Computed values

mercury cadmium sulfide (Hg₅CdS₆) in C2 (anion: S) was studied in DFT-HSE06, where its hydrolysis energy (forming H₂S) equals 0.75 eV per H₂O.